First-principles data

We ran MACE-MPA-0 (machine-learned potential) on SrPbCuO<sub>3</sub> in No. 44 and found that its formation energy from the elements is -1.6 eV/atom.

When InGaSb<sub>2</sub> in No. 156 is calculated with PBEsol, the formation energy from the elements is -0.1 eV/atom.

When β-Ge<sub>3</sub>N<sub>4</sub> is calculated with r2SCAN, the formation energy from the elements is -0.2 eV/atom. Experiment gives Ge3N4 (phase not stated) a formation enthalpy of -15.1 kcal/mol (298 K).

We ran r2SCAN+rVV10 on W4TeS3Se4 in Pm and found that its formation energy from the elements is -0.7 eV/atom.